Calculated properties

Within r2SCAN meta-GGA, LaFe4P2 (P42/mnm) is found to have a highest magnetic moment on any atom of 2.78 Bohr magnetons, a saturation magnetic polarisation J_s of 1.18 T, a magnitude of the spin polarization at the Fermi level of 65 % and an E(lowest non-FM order) − E(FM) of 36 meV per magnetic atom.

Rh2FeGa (Fm-3m) was studied in r2SCAN meta-GGA, where its highest magnetic moment on any atom equals 3.42 Bohr magnetons, its saturation magnetic polarisation J_s equals 0.97 T, its magnitude of the spin polarization at the Fermi level equals 76 % and its E(lowest non-FM order) − E(FM) equals 115 meV per magnetic atom.

V3(BO3)2 (P-31c) was studied in HSE06 hybrid DFT, where its highest magnetic moment on any atom equals 2.30 Bohr magnetons, its saturation magnetic polarisation J_s equals 0.00 T and its E(lowest non-FM order) − E(FM) equals -338 meV per magnetic atom.

Within r2SCAN0, LiCa7Te8F48 (R3m) (remark: the magnetic order is undecided) is found to have a highest magnetic moment on any atom of 0.07 Bohr magnetons and a saturation magnetic polarisation J_s of 0.01 T.